First-principles data

| Formula | Space group | Case | Functional | Result |
|---|---|---|---|---|
| Ag₂BeSnSe₄ | I4̄, no. 82 | - | r2SCAN+rVV10 | formation energy -0.4 eV/atom |
| Y₃NiGa₁₀ | Pmmm, no. 47 | (100)-oriented surface, spin-paired calculation | r2SCAN | surface energy 1.2 J/m2 |
| SiSe | Pnma | (011) surface | r2SCAN+D4 | surface energy 0.2 J/m2 |
| Sc₂Fe₃Ir | R3̄m, no. 166 | - | r2SCAN | density 8.15 g/cm³; energy above competing phases -20 meV/atom; cohesive energy 5.34 eV/atom; states at Fermi level 0.38 per eV per atom |